| Crystal | System | Method | Shortest bond length Cu-Cu [Å] | Longest bond length Cu-Cu [Å] |
|---|---|---|---|---|
| Cu(100), with half a layer of Cl in fourfold hollows (c(2×2)) | surface Cu atom (bonded to 12 Cu; 3.4 Å below the surface's top heavy atom; one of 16 alike) | r2SCAN+rVV10 | 2.52 | 2.53 |